Compound  Symmetry  System  Method  Substitution energy [eV]
MgZnO2  C2/m  Ga substituting for Zn (site 1 of 2), 1 in 9  PET-MAD-S 1.6 (machine-learned potential)  0.5